Q: What does r²SCAN give for Ba2CuAl7 (P-4m2)?
A: The imaginary dielectric function ε2 (interband only) at 3 eV is 17 and the imaginary dielectric function ε2 (interband only) at 5 eV is 4.6.

Q: What does r²SCAN give for cubic CaYPd4 (No. 216)?
A: The imaginary dielectric function ε2 (interband only) at 0.5 eV is 56, the imaginary dielectric function ε2 (interband only) at 0.75 eV is 52, the imaginary dielectric function ε2 (interband only) at 1 eV is 39, the imaginary dielectric function ε2 (interband only) at 1.25 eV is 26, the imaginary dielectric function ε2 (interband only) at 1.5 eV is 29 and the imaginary dielectric function ε2 (interband only) at 2 eV is 17.